DFT results

r²SCAN on HSE06 geometries gives Ge_Si–N_Si in diamond cubic Si (charge 0, spin 1/2, about C3v symmetry, nucleus: Si with 3 Si at 2.34 to 2.35 Å and 1 Ge at 2.37 Å, 2.37 Å from the atom with the most spin, mean of 3 alike) (remark: sensitive to the k-mesh; the isotropic part lacks core polarization) a Fermi-contact hyperfine coupling a for silicon-29 of 3.61 MHz and a b(²⁹Si) (A∥ = a + 2b) of -2.54 MHz.